First-principles data

1. bixbyite yttrium(III) oxide, vacancy on the Y sublattice (V_Y), 6-coordinate Y site, mean Y–O bond length 2.28 Å, spin-only moments 0 μB (charge -1) and 1 μB (charge -2), charge -2 in a higher-lying local minimum: DFT-HSE06 (remark: one charge is never the lowest (negative U); a lower electronic state was found; one vibration describes it poorly; the host also self-traps holes; from an extrapolated curve; such barriers missed their lab check, and real ones can be far lower) Marcus barrier height for hole trapping at the defect with charge -2 0.18 eV
2. elemental silicon (Si), Cl–As complex (Cl_i–As_Si), total spin moment of 1 μB in the +1 charge state and 0 μB in the 0 charge state, with a metastable structure in the 0 charge state: DFT-HSE06 (remark: one charge is never the lowest (negative U); other motions may carry the capture; one vibration describes it poorly; such barriers missed their lab check, and real ones can be far lower) Marcus barrier height for hole trapping at the defect with charge 0 0.28 eV
3. gallium monophosphide (GaP), Rh incorporated on the Ga sublattice (Rh_Ga), total spin moment of 3 μB in the -1 charge state and 2 μB in the -2 charge state: DD-r2SCAN (remark: such barriers missed their lab check, and real ones can be far lower) non-radiative electron-capture barrier by Marcus theory, starting from charge state -1 0.14 eV
4. tetragonal strontium titanium oxide (I4/mcm, #140), vacancy on the Ti sublattice (V_Ti), total spin moment of 0 μB in the 0 charge state and 1 μB in the -1 charge state, with a metastable structure in the 0 charge state: DD-r2SCAN (remark: a lower electronic state was found; one charge is never the lowest (negative U); one charge would lose its carrier to a band; depends on the cell's size; may include a distortion of the host itself; such barriers missed their lab check, and real ones can be far lower) non-radiative electron-capture barrier by Marcus theory, starting from charge state 0 2.08 eV, hole capture barrier E_b (classical, CCD, initial charge state q = -1) 0.30 eV, Marcus barrier height for hole trapping at the defect with charge -1 0.27 eV